Computed values

CuMg7Si4 (space group Pm, no. 6), distant pair; CHGNet 0.3.0 (machine-learned potential); defect pairing energy (negative when pairing is favourable): -0.070 eV
Ge14Sb2Se19 (space group P1), close pair; HISS (remark: doubtful: it includes the strain energy of another functional's geometry); defect pairing energy (negative when pairing is favourable): -1.271 eV
Ti2Al4Mg2SO11 (space group P1, no. 1), middle one of the dopant pairs; BEEF-vdW (remark: doubtful: it includes the strain energy of another functional's geometry); defect pairing energy (negative when pairing is favourable): -0.678 eV
Cd4Sr6GeP7 (space group P1, no. 1), middle one of the dopant pairs; PBEsol (remark: doubtful: the reference from which the result counts may be unsound); defect pairing energy (negative when pairing is favourable): 0.493 eV